crystal	symmetry	case	lab value	theory	calculated band gap [eV]
brookite (TiO₂)	-	strained +6.75% in shear between [010] and [001]	unstrained TiO2 (brookite, Pbca): band gap 3.2 eV (direct)	B3LYP	4.33
TiV2S6	P-31m	-	-	HSE06	0.00